Simulation summary

compound, space group, case, method, remark, result
Mo2C, "Pbcn, orthorhombic", "N in an interstitial position, other low-energy N position, 6 Mo + 2 C coordination, distance to nearest ideal Mo site 2.07 Å", r2SCAN+rVV10 on rescaled r2SCAN geometries, "not checked against measurements; the lowest interstitial has a host atom off its site, which may take a high barrier to reach", "energy relative to the most stable r2SCAN site (N with 6 Mo and 1 C neighbors, host C displaced off the lattice sites) excluding zero-point energy 0.07 eV"
MoSi2, "I4/mmm, tetragonal", "Cl in an interstitial position, another low-energy configuration, substitutional Cl on the Si sublattice with the ejected Si left off-lattice, Cl with 5 Mo and 5 Si neighbors and 0.22 Å from the closest Si site of the perfect crystal", r2SCAN+rVV10 on rescaled r2SCAN geometries, not checked against measurements, energy relative to the most stable r2SCAN site (Cl with 2 Mo and 6 Si neighbors) excluding zero-point energy 0.09 eV
NiSi, "Pnma, orthorhombic", "P in an interstitial position, non-ground-state site, P on an Si site plus one Si antisite on the Ni sublattice, CN 5 Ni / 2 Si, host Ni displaced, d = 0.29 Å to nearest ideal Si site", r²SCAN, "not checked against measurements; the lowest interstitial has a host atom off its site, which may take a high barrier to reach", "relative energy above the r2SCAN lowest-energy site, where P has 5 Ni and 2 Si nearest neighbors, one Si_Ni antisite and host Ni off its lattice sites, no ZPE 0.14 eV"
Ni2Al3, "P-3m1, trigonal", "N in an interstitial position, another low-energy site, N coordinated by 4 Al and 1 Ni, 1.58 Å from the closest ideal Ni lattice site", r²SCAN, "not checked against measurements; the lowest interstitial has a host atom off its site, which may take a high barrier to reach", "energy relative to r2SCAN's most stable site (N next to 4 Al, host Ni displaced off the lattice sites), without zero-point energy 0.07 eV"
Ni3Al, "Pm-3m, cubic", "I in an interstitial position, another low site, I takes a site of Al and pushes that atom out, I next to 11 Ni, one Al atom moved from its own site to a site of Ni, host Ni displaced off the lattice sites, 0.32 Å from the nearest ideal Al site", PBEsol on rescaled r2SCAN geometries, "not checked against measurements; run without spin, though r2SCAN would give the crystal moments; the lowest interstitial has a host atom off its site, which may take a high barrier to reach; the small cell strains the interstitial, raising its energy", "relative energy (above r2SCAN's most stable site, which has I next to 12 Ni, one Al atom moved from its own site to a site of Ni, host Ni displaced off the lattice sites; without zero-point energy) 0.05 eV"